AM05 predicts that the Lu_{Ca} defect in orthorhombic CaZnO₂ (Pnma) (1 in 8) (remark: doubtful: it includes the strain energy of another functional's geometry) has an energy of substitution of 0.0 eV. optB88-vdW gives the In_{Ga} defect (site 3 of 4) in monoclinic Ga₄Al₃AsSb₆ (Cm) (1 in 12) (remark: doubtful: it includes the strain energy of another functional's geometry) an energy of substitution of 0.2 eV.